Simulation summary

Ca3PbS4 in P4/mmm (external pressure of 6 GPa) was studied in MS1, where its average volume per atom equals 23 Å^3/atom. Within DFT (PBEsol), K2OsO2BrCl3 in Fmm2 is found to have an average volume per atom of 24 Å^3/atom.